1. PtNi<sub>2</sub>Co (Pmm2, orthorhombic): r2SCAN meta-GGA Im ε<sub>inter</sub> at ħω = 3 eV 13, Im ε<sub>inter</sub> at ħω = 5 eV 5.4
2. Pt<sub>3</sub>Pd<sub>2</sub>Ir (C2/m, monoclinic): r2SCAN meta-GGA Im ε<sub>inter</sub> at ħω = 3 eV 12, Im ε<sub>inter</sub> at ħω = 5 eV 4.4
3. RhPdSi (F-43m): r2SCAN meta-GGA Im ε<sub>inter</sub> at ħω = 0.5 eV 13, Im ε<sub>inter</sub> at ħω = 0.75 eV 13, Im ε<sub>inter</sub> at ħω = 1 eV 15, Im ε<sub>inter</sub> at ħω = 1.25 eV 17, Im ε<sub>inter</sub> at ħω = 1.5 eV 20, Im ε<sub>inter</sub> at ħω = 2 eV 19
4. Cu<sub>4</sub>Hf<sub>3</sub>Si<sub>2</sub> (P-62m, hexagonal): r2SCAN meta-GGA Im ε<sub>inter</sub> at ħω = 0.5 eV 36, Im ε<sub>inter</sub> at ħω = 0.75 eV 30, Im ε<sub>inter</sub> at ħω = 1 eV 27, Im ε<sub>inter</sub> at ħω = 1.25 eV 23, Im ε<sub>inter</sub> at ħω = 1.5 eV 21, Im ε<sub>inter</sub> at ħω = 2 eV 22
5. CoNi<sub>3</sub>Te<sub>8</sub> (C2/m, monoclinic): r2SCAN+rVV10 Im ε<sub>inter</sub> at ħω = 3 eV 9.6, Im ε<sub>inter</sub> at ħω = 5 eV 6.0
6. Ga<sub>4</sub>Rh<sub>5</sub>Y<sub>2</sub> (Fmmm, orthorhombic): r2SCAN meta-GGA Im ε<sub>inter</sub> at ħω = 0.5 eV 107, Im ε<sub>inter</sub> at ħω = 0.75 eV 68, Im ε<sub>inter</sub> at ħω = 1 eV 36, Im ε<sub>inter</sub> at ħω = 1.25 eV 28, Im ε<sub>inter</sub> at ħω = 1.5 eV 20, Im ε<sub>inter</sub> at ħω = 2 eV 17
7. PtPdBa<sub>2</sub> (P2<sub>1</sub>/m, monoclinic): r2SCAN meta-GGA Im ε<sub>inter</sub> at ħω = 0.5 eV 27, Im ε<sub>inter</sub> at ħω = 0.75 eV 22, Im ε<sub>inter</sub> at ħω = 1 eV 21, Im ε<sub>inter</sub> at ħω = 1.25 eV 20, Im ε<sub>inter</sub> at ħω = 1.5 eV 16, Im ε<sub>inter</sub> at ħω = 2 eV 11
8. Zn<sub>4</sub>Au<sub>3</sub> (Immm, orthorhombic): r2SCAN meta-GGA Im ε<sub>inter</sub> at ħω = 3 eV 8.8, Im ε<sub>inter</sub> at ħω = 5 eV 3.8
9. ZnY<sub>2</sub>Se (Cmcm, orthorhombic): r2SCAN meta-GGA Im ε<sub>inter</sub> at ħω = 3 eV 4.7, Im ε<sub>inter</sub> at ħω = 5 eV 7.5
10. TiHf<sub>3</sub>Sc<sub>4</sub>N<sub>8</sub> (R-3m, rhombohedral): r2SCAN meta-GGA Im ε<sub>inter</sub> at ħω = 0.5 eV 7.7, Im ε<sub>inter</sub> at ħω = 0.75 eV 7.4, Im ε<sub>inter</sub> at ħω = 1 eV 6.4, Im ε<sub>inter</sub> at ħω = 1.25 eV 4.2, Im ε<sub>inter</sub> at ħω = 1.5 eV 2.6, Im ε<sub>inter</sub> at ħω = 2 eV 0.98
11. GaIn<sub>3</sub>Pd<sub>4</sub>Sr<sub>2</sub> (P-4m2, tetragonal): r2SCAN meta-GGA Im ε<sub>inter</sub> at ħω = 0.5 eV 94, Im ε<sub>inter</sub> at ħω = 0.75 eV 60, Im ε<sub>inter</sub> at ħω = 1 eV 35, Im ε<sub>inter</sub> at ħω = 1.25 eV 24, Im ε<sub>inter</sub> at ħω = 1.5 eV 18, Im ε<sub>inter</sub> at ħω = 2 eV 8.5
12. La3AlC3 (Pmma): r2SCAN+rVV10 Im ε<sub>inter</sub> at ħω = 0.5 eV 26, Im ε<sub>inter</sub> at ħω = 0.75 eV 21, Im ε<sub>inter</sub> at ħω = 1 eV 17, Im ε<sub>inter</sub> at ħω = 1.25 eV 15, Im ε<sub>inter</sub> at ħω = 1.5 eV 15, Im ε<sub>inter</sub> at ħω = 2 eV 12